First-principles data

We ran r2SCAN on HSE06 geometries on Mn on Ga's site next to interstitial H in wurtzite GaN (space group P63mc) (charge +1, spin 2, about Cs symmetry, nucleus: Ga with 4 N at 1.94 to 1.97 Å, 3.34 Å from the atom with the most spin, mean of 2 alike) (remark: the isotropic part lacks core polarization; in a test radical the isotropic part was over 25% off the all-electron value) and found that its A_iso(⁶⁹Ga) is 25.8 MHz and its Ga-69 dipolar hyperfine constant A_dip (A∥ = A_iso + 2A_dip) is 1.29 MHz.